Calculated properties

| Crystal | Symmetry | Case | Method | DFT-PBEsol W_adh for the interface with Mg(0001) [J/m²] | Wetting ratio Wad/2γ with Mg(0001) (PBEsol) |
|---|---|---|---|---|---|
| Lu3Rh2In3 | P-62m | partner: Mg(0001), face: (1 0 0) | PBEsol | 1.78 | 1.414 |